Q: What does r²SCAN+rVV10 give for triclinic ReTe$_{2}$ (space group P-1)?
A: The electrons per atom (filled shells, Re 5d) is 6.1, the band centre from the valence band top (filled shells, Re 5d) is -2.86 eV, the electrons per atom (filled shells, Te 5s) is 1.8, the band centre from the valence band top (filled shells, Te 5s) is -11.68 eV, the electrons per atom (filled shells, Te 5p) is 4.1 and the band centre from the valence band top (filled shells, Te 5p) is -3.55 eV.

Task: estimate the r2SCAN meta-GGA result for rhombohedral Hf$_{2}$Mo$_{3}$Cr (space group R-3m).
Answer: elastic constant (C11) 308 GPa, elastic constant (C12) 167 GPa, elastic constant (C13) 131 GPa, elastic constant (C33) 215 GPa, elastic constant (C44) 57.1 GPa and elastic constant (C14) 3.0 GPa

Task: estimate the HSE06 hybrid DFT result for CrP2O7 (space group P21).
Answer: calculated band gap 2.09 eV

Task: estimate the r2SCAN meta-GGA result for rhombohedral Mg$_{2}$ZnTeO$_{6}$ (space group R3).
Answer: mean Bader basin volume (Mg) 4.7 Å³, mean Bader basin volume (Zn) 9.3 Å³, mean Bader basin volume (Te) 8.6 Å³ and mean Bader basin volume (O) 13.3 Å³

Q: What does r2SCAN meta-GGA give for cubic Na$_{3}$AgIn$_{2}$ (space group Fd-3m)?
A: The shear modulus is 13.1 GPa, the Young's modulus is 33.3 GPa, the Poisson ratio is 0.27, the density is 4.24 g/cm³, the hydrostatic bulk modulus is 24.6 GPa and the universal anisotropy index is 0.02.

Q: What does r2SCAN meta-GGA give for tetragonal NbFe$_{3}$Ni$_{12}$ (space group P4/mmm)?
A: The states at the Fermi level per eV per atom of its element (Nb 4d) is 0.35, the states at the Fermi level per eV per atom of its element (Fe 3d) is 0.29 and the states at the Fermi level per eV per atom of its element (Ni 3d) is 0.56.

Task: estimate the r2SCAN meta-GGA result for tetragonal LaNiCuP$_{2}$ (space group I-4m2).
Answer: unscreened plasma energy of free electrons 4.26 eV, least unscreened plasma energy over polarisations 4.07 eV, lowest plasmon 15.91 eV, plasmonic quality −ε1/ε2 at 633 nm 0.00, sunlight absorbed by an opaque piece 46 % and daylight through a 10 nm film 39 %

Q: What does r2SCAN meta-GGA give for hexagonal Sc$_{2}$Fe$_{3}$Cu (space group P6$_{3}$/mmc)?
A: The plasma frequency is 3.12 eV, the rms Fermi velocity is 2.95 ×10⁵ m/s, the resistivity times mean free path is 18.0 ×10⁻¹⁶ Ω m², the lowest plasma frequency is 3.05 eV, the highest plasma frequency is 3.25 eV and the resistivity times mean free path along best axis is 17.1 ×10⁻¹⁶ Ω m².

Q: What does r2SCAN meta-GGA give for tetragonal Sr$_{2}$CaAl (space group P4mm)?
A: The nearest neighbours (Ca–Al) is 3.25 Å, the nearest neighbours (Sr–Al) is 3.44 Å and the nearest neighbours (Sr–Sr) is 3.90 Å.

Q: What does r2SCAN meta-GGA give for hexagonal Hf$_{5}$Sn$_{3}$N (space group P6$_{3}$/mcm)?
A: The field gradient Vzz (Sn) is -14.9 ×10²¹ V/m², the field gradient's asymmetry (Sn) is 0.77, the field gradient Vzz (N) is -1.21 ×10²¹ V/m², the field gradient's asymmetry (N) is 0.00, the quadrupole coupling size (N) is 0.599 MHz and the highest NQR line (N) is 0.450 MHz.

Task: estimate the r2SCAN meta-GGA result for tetragonal Pd$_{6}$InAs (space group P4/mmm).
Answer: mean interband ε2 from 800 to 2500 nm 49

Task: estimate the r²SCAN+U result for rhombohedral K$_{2}$NaV$_{3}$F$_{12}$ (space group R-3).
Answer: electron mass (in the ab plane) 30 m_e

Task: estimate the HSE06 hybrid DFT result for MnInPuCl6 (space group P-31c).
Answer: calculated least direct gap 3.15 eV

Task: estimate the r2SCAN meta-GGA result for monoclinic Mg$_{4}$Pt$_{2}$Ag$_{3}$ (space group C2/m).
Answer: shear modulus 21.8 GPa, Young's modulus 60.7 GPa, Poisson ratio 0.39, density 8.92 g/cm³, hydrostatic bulk modulus 95.2 GPa and universal anisotropy index 40

Task: estimate the r2SCAN meta-GGA result for monoclinic Ra$_{2}$Cu$_{2}$NpS$_{5}$ (space group C2/m).
Answer: mean Bader charge (Ra) 1.52 e, mean Bader charge (Cu) 0.47 e, mean Bader charge (Np) 1.97 e and mean Bader charge (S) -1.19 e

Q: What does r2SCAN meta-GGA give for Ba2Rh3Ge (space group R-3m)?
A: The states at the Fermi level per eV per atom of its element (Ba 5d) is 0.18, the states at the Fermi level per eV per atom of its element (Rh 4d) is 0.51, the states at the Fermi level per eV per atom of its element (Ge 4s) is 0.018 and the states at the Fermi level per eV per atom of its element (Ge 4p) is 0.43.